{"compound": "F-covered AlN(0001) (3 F per 4 topmost Al)", "system": "surface N atom (bonded to Al, and to C of the adsorbate; 0.2 Å below the adsorbate-free surface's top heavy atom) beside reacted CF2 (split into C (on Al and N) and 2 × F (on Al)), areal coverage of 1.00 per square nanometer", "method": "HSE06 ΔSCF on r2SCAN+rVV10 geometries", "remark": "its lab check passed, but had no case like this; the slab has an unscreened polarization field; the slab's own field lowers the top's lines by roughly 0.55 eV against the substrate's; other products may be lower", "N 1s BE (vs. E_vac of the adsorbate-free surface, one-point calibration to experiment) [eV]": 406.37, "N 1s core-level shift with respect to the substrate line [eV]": 2.89}
{"compound": "bare (0001) face of beta-Si3N4", "system": "surface N atom (bonded to 2 Si, and to Sn of the adsorbate; 0.1 Å below the adsorbate-free surface's top heavy atom) beside intact adsorbed Sn(NMe2)4, areal coverage of 0.67 per square nanometer", "method": "PBEsol ΔSCF on r2SCAN+rVV10 geometries", "remark": "its lab check passed, but had no case like this; the surface is metastable, as it has a lower form", "N 1s BE (vs. E_vac of the adsorbate-free surface, one-point calibration to experiment) [eV]": 403.01, "N 1s core-level shift with respect to the substrate line [eV]": 0.20}